{"formula": "V₂Sn(110)", "sg": "I4/mmm, No. 139", "case": "film thickness 4.6 Å", "xc": "DFT-r2SCAN", "average distance from each atom to its closest neighbor [angstrom]": 2.445, "z_max − z_min of the slab's atomic positions [angstrom]": 3.100, "closest atom–atom distance [angstrom]": 2.237}
{"formula": "BaMoSbO₆(112̄0)", "sg": "P312, No. 149", "case": "film thickness 10.8 Å", "xc": "r²SCAN+D3(BJ)-ATM", "surface formation energy [J m-2]": 0.68}
{"formula": "CoNiCu₃Al₅", "sg": "P4mm, No. 99", "xc": "HSEsol", "theoretical band gap [eV]": 0.00}
{"formula": "B2 SmRh", "xc": "DFT-r2SCAN", "D(E) averaged from about 0.4 eV below to about 0.4 eV above E_F [states/eV per atom]": 2.333, "DOS spin polarization near E_F [%]": 77.36, "Hill-averaged shear modulus G_H [GPa]": 19.97, "Hill Young's modulus E_H [GPa]": 55.53, "C11 [GPa]": 97.74, "C12 [GPa]": 77.84}